Calculated properties

Q: What does rev-vdW-DF2 give for free-standing 2H-WSe₂ monolayer containing Mn_W beside V_Se (remark: its spin or shape changed in this method; a lower bound, as the guest's own compounds aren't counted; not checked against measurements)?
A: The formation energy of the neutral defect (W-rich, Mn from α-Mn) is 2.55 eV and the formation energy of the neutral defect (Se-rich, Mn from α-Mn) is 1.81 eV.

Task: estimate the rev-vdW-DF2 result for germanium atom replacing molybdenum in a free-standing 2H-MoS₂ monolayer (remark: a lower bound, as the guest's own compounds aren't counted; not checked against measurements).
Answer: formation energy at q = 0 under molybdenum-rich conditions with diamond-cubic germanium as the Ge source 5.22 eV and formation energy at q = 0 under sulfur-rich conditions with diamond-cubic germanium as the Ge source 2.55 eV

Task: estimate the rev-vdW-DF2 result for neighbouring Al_B + V_N pair in unsupported monolayer h-BN (remark: a lower bound, as the guest's own compounds aren't counted; not checked against measurements).
Answer: formation energy in charge state 0, B-rich conditions, with Al in equilibrium with fcc Al 4.69 eV and formation energy in charge state 0, N-rich conditions, with Al in equilibrium with fcc Al 4.69 eV

Task: estimate the DFT-HSE06 result for vanadium on Mo's site in free-standing monolayer 2H-MoTe2 (remark: a hybrid suits the metal reservoir poorly; a lower bound, as the guest's own compounds aren't counted; not checked against measurements).
Answer: E_form of the neutral defect, Mo-rich, V reference: bcc bulk 0.02 eV and E_form of the neutral defect, Te-rich, V reference: bcc bulk -0.98 eV